Calculated properties

According to r2SCAN meta-GGA, Re on In's site in InAl7N8 [Cm] (an ordered alloy) (remark: this charge state isn't settled) has a Bader charge of the Re atom in charge state -1 of 0.88 e.